Crystal, Space group, Method, Remark, Formation energy [eV per atom]
Nb2TaMg3N6, #12, r2SCAN+SOC, -, -1.24
LiCuInAlSe4, I-4, DFT (PBEsol), -, -0.72
TlCu4Ca, #216, PBEsol+D3(BJ), -, -0.13
GeSc2Se4, #160, TM, doubtful: it includes the strain energy of another functional's geometry, -1.26